Compound	Case	Method	Remark	O K-edge NEXAFS peak position (5th of 5) [eV]
a-InGaZnO4 (cooling rate 3 K/ps)	O atom (neighbours Ga at 1.77 Å (which has 3 O), Ga at 1.83 Å (4 O), Zn at 2.08 Å (5 O); 3.12 Å from the defect) at an O vacancy (charge +2; the missing O was bonded to 1 In, 1 Ga and 1 Zn; nearest metals In at 2.1 Å, Ga at 2.4 Å, Zn at 2.7 Å, Ga at 3.6 Å and Ga at 3.7 Å), 1 eV broadening, energies calibrated against the measured ZnO peak	LAK with a full core hole on r²SCAN geometries	such values missed their lab check; a learned potential made the glass; includes a lasting rearrangement of the glass	545.8